| crystal | symmetry | system | method | calculated band gap [eV] |
|---|---|---|---|---|
| CdMnSi | P4/nmm | on the lattice of MgMnSi | MS2 | 0.00 |
| NaLiCuF₆ | P312 | - | GGA-PBEsol | 0.00 |